Calculated properties

Q: What does RPBE at r2SCAN's lattice give for Si_{In}–Zn_{In} in cubic In2O3 (charge 0, C1 symmetry, local vibrational mode: the 3rd highest of 4 found about its light atoms) (remark: its lab check passed, but had no case like this; the structure may be metastable in r2SCAN)?
A: The harmonic frequency is 714 1/cm.